We ran r2SCAN, against HSE06's band edges on B on Si's site in ZnBeSnSiN4 (Pc) and found that its E_C − E_D is 2.55 eV, its E_A − E_V is 1.07 eV and its depth ΔE of the deepest defect level from the closer of E_c and E_v is 1.07 eV.
We ran r2SCAN+rVV10 on the (11-22) surface of W5N6 (P63/mcm) and found that its work function φ is 4.54 eV.
We ran HSE06 on monoclinic BeSiAs2 (P2_1) and found that its formation energy is -0.28 eV/atom.
When H_{i} in LuAP perovskite is calculated with SCAN (remark: in a cell of 20 atoms), the H binding energy (one added atom) is -3.54 eV and the effective volume of one added hydrogen atom is 3.1 Å3.
When tetragonal LiCuI2 (I-42d) is calculated with r²SCAN, the D_calc is 4.50 g/cm^3, the signed distance to the hull of all other phases (positive above) is 24 meV/atom and the cohesive energy E_c is 2.77 eV/atom.
We ran the study of adsorption in HSE06+D4 (starting from r2SCAN's structures) on the trigonal Co9Ni2Si26(0001) surface (P-3m1) and found that its adsorption energy of hydrogen from HSE06 with the D4 dispersion correction is -0.67 eV, its adsorption energy of sulfur from HSE06 with the D4 dispersion correction is -0.49 eV and its ΔE_H* − ΔE_S* at the HSE06-D4 level is -0.18 eV.
We ran HSE06 (on a learned potential's structures, which DFT didn't relax again where its forces were small, with any size correction from that potential's own relaxations, and in HSE06's lattice) on rhombohedral Mg2ScTaO6 (R3) (ion: Cu, by: interstitial, directions: 1) and found that its copper interstitial migration energy along the most favorable pathway (HSE06) is 0.71 eV.
We ran r2SCAN, with faces that a learned potential relaxed and DFT didn't on Li2Co12Ni7 (P3m1) and found that its formation energy of a 5 nm nanoparticle from MLIP-relaxed slabs (no DFT relaxation) is 0.180 eV/atom.
When the orthorhombic Nb2N3(013) surface (Pnma) is calculated with r²SCAN, the work function φ is 4.36 eV.
We ran r2SCAN+D4 on AsSeS (C2) and found that its volume per atom is 25.6 A^3/atom.
We ran PBEsol on orthorhombic Zr16TlPbC8Te6 (Amm2) and found that its volume per atom is 17.7 A^3/atom.
We ran r²SCAN on Na2HgCd2Te4 (C2/c) and found that its volume per atom is 31.8 A^3/atom.